DFT results

Q: What does r²SCAN+rVV10 give for SrTeO3·H2O (P21/c)?
A: The mean force-constant self-term for Sr is 119 N/m, the mean force-constant self-term for H is 234 N/m, the mean force-constant self-term for Te is 528 N/m and the mean force-constant self-term for O is 277 N/m.

Task: estimate the r²SCAN+rVV10 result for La$_{3}$ZrSb$_{5}$ (lanthanum zirconium antimonide) (P6$_{3}$/mcm).
Answer: mean force-constant self-term for La 91 N/m, mean force-constant self-term for Zr 141 N/m and mean force-constant self-term for Sb 92 N/m